Computed values

Ba3ZrFe2O9 in P-3m1 by HSE06 hybrid DFT → largest spin moment on one atom 3.717 μB
Hf₂NbO₈Ti in P1, neutral Hf self-interstitial (Hfᵢ), 36-atom simulation cell by PBEsol+DMFT → largest lasting moment of a d shell in the paramagnet 0.871 μB, largest instantaneous moment of a d shell 1.538 μB
AgCuMn₄Pt₂ in C222 by r2SCAN+rVV10 (remark: not the ground state) → volume 14.7 Å³/atom
In4As3Sb in P-4m2, S substituting for As (site 2 of 2), 1 in 12 by HSE06 hybrid DFT → theoretical gap between filled and empty levels 0.000 eV